First-principles data

Task: estimate the LAK on r²SCAN geometries result for heavily doped GaAs (F-43m) with 1.56% substitution of Ga by Tl ([Tl] = 3.4×10²⁰ cm⁻³) (periodic array of neutral dopants, at the undoped r2SCAN lattice, no spin-orbit coupling) (remark: not checked against measurements).
Answer: host-band free-carrier density normalised to the dopant density 0.00

Q: What does r²SCAN give for BP (F-43m) with Cd on 1.56% of the B sites (6.7×10²⁰ cm⁻³) (periodic array of neutral dopants, at the undoped r2SCAN lattice, no spin-orbit coupling) (remark: not checked against measurements; its carriers are neither clearly free nor bound)?
A: The shift of the conduction band minimum on doping, referenced to the host atomic cores is 0.034 eV, the remaining spectral weight at the bottom of the conduction band is 96 % and the Cd character at the bottom of the conduction band is 1.1 %.